Rh(111) with adsorbed CF and no other surface species or termination layer, undissociated, 1.01 molecules/nm²
functional: rev-vdW-DF2
closest bonding distance of adsorbate C to surface Rh: 1.98 Å